Simulation summary

| Formula | Case | Method | Remark | top of the proposed energy profile, with the gas-phase reactant as the zero of energy [eV] |
|---|---|---|---|---|
| acac ligand detachment from Rh(acac)3* to give Rh(acac)2* + acac* on Rh(111) with H preadsorbed at 7.6 × 10¹⁴ atoms/cm² | 1.57 nm² cell, acac: acetylacetonate | rev-vdW-DF2 | this method missed its lab check on clean surfaces' barriers; any barrier to entering the layer is left out; no saddle, and the path may rise further | -0.95 |
| reaction Al(CH3CH(CH3)O)(CH3)2* → Al(CH3CH(CH3)O)(CH3)* + CH3* on Al-terminated Al3Ti(110) | - | r2SCAN+rVV10//rev-vdW-DF2 | the same calculation in rev-vdW-DF2 missed its lab check; no saddle, as the path falls straight to the products; a reactant or product has no intact minimum | -2.05 |
| *Si2H6 → *SiH3SiH2 + *H on Mo(110) predosed with chlorine to 8.9 atoms nm⁻² | lateral cell area: 1.12 nm² | optB88-vdW//rev-vdW-DF2 | the same calculation in rev-vdW-DF2 missed its lab check on clean surfaces' barriers; the layer rearranges into a higher form than its reference, and a lower one may exist; the barrier may be far too high, as the top wasn't joined to the reactant; getting through the layer probably has a higher barrier; no saddle, as the path falls straight to the products | 0.44 |
| hydrogen transfer to the surface (SiH2I2* → SiHI2* + H*) on Si-terminated C54-TiSi2(111) with an initial Ti adatom density of 17.6 nm⁻² | lateral cell area: 1.36 nm² | RPBE//rev-vdW-DF2 | no saddle, as the path falls straight to the products; a reactant or product has no intact minimum; further bonds break past the saddle | -3.13 |
| H-elimination step SiH3N(C(CH3)(NCH3))(CH3)(ad) → SiH2N(C(CH3)(NCH3))(CH3)(ad) + H(ad) on Ru(10-11) | - | optB88-vdW//rev-vdW-DF2 | the same calculation in rev-vdW-DF2 missed its lab check; it probably has a faster way to split; no saddle, as the path falls straight to the products; a reactant or product has no intact minimum | -3.68 |
| the reaction TaI5* → TaI4* + I* on N-terminated ε-TaN(10-11) | - | RPBE//rev-vdW-DF2 | it probably has a faster way to split; no saddle, as the path falls straight to the products; a reactant or product has no intact minimum; further bonds break past the saddle | -2.84 |
| *Si2H6 → *SiH3SiH2 + *H on Ir(111) predosed with fluorine to 7.8 atoms nm⁻² | lateral cell area: 1.03 nm² | optB88-vdW//rev-vdW-DF2 | the same calculation in rev-vdW-DF2 missed its lab check on clean surfaces' barriers; no saddle was found on the path; a reactant or product has no intact minimum; further bonds break past the saddle | -1.06 |
| reaction Cu(dmap)2* → Cu(dmap)* + dmap* on Al-terminated θ-CuAl2(001) precovered with 1.6 dmap per nm² | 1.83 nm² cell, dmap: 1-dimethylamino-2-propoxide | r2SCAN+rVV10//rev-vdW-DF2 | the same calculation in rev-vdW-DF2 missed its lab check on clean surfaces' barriers; the surface itself rearranges; the layer rearranges into a higher form than its reference, and a lower one may exist; the barrier may be far too high, as the top wasn't joined to the reactant; no saddle, as the path falls straight to the products | -2.36 |
| elementary step *Mo(N(CH3)2)4 → *Mo(N(CH3)2)3 + *N(CH3)2 over the Si-terminated Mo3Si (110) facet | - | RPBE//rev-vdW-DF2 | no saddle was found on the path | 0.44 |
| the reaction Zn(C2H5)F* → Zn(C2H5)* + F* on W(110) | - | optB88-vdW//rev-vdW-DF2 | the same calculation in rev-vdW-DF2 missed its lab check; no saddle, as the path falls straight to the products; the top lies below the separated reactants or products | -2.16 |
| reaction HCl* → Cl* + H* on Sc/Si-terminated ScSi(010) (axes c < a < b) | - | RPBE//rev-vdW-DF2 | probably too high; no saddle, as the path falls straight to the products; a reactant or product has no intact minimum | -0.21 |
| the reaction Cl2* → 2 Cl* on Si-terminated NiSi2(111) | - | optB88-vdW//rev-vdW-DF2 | the same calculation in rev-vdW-DF2 missed its lab check; no saddle, as the path falls straight to the products; a reactant or product has no intact minimum | -0.73 |